r²SCAN+rVV10 gives amorphous germanium-tellurium-selenium (34 at.% Ge, 24 at.% Te and 42 at.% Se) (remark: a learned potential made the glass) a clamped-ion relative permittivity of 9.01 and an ε_static of 13.5.
r²SCAN+rVV10 gives amorphous Al61Mg17B14Ti8 oxide (remark: a learned potential made the glass) a clamped-ion relative permittivity of 2.95 and an ε_static of 9.62.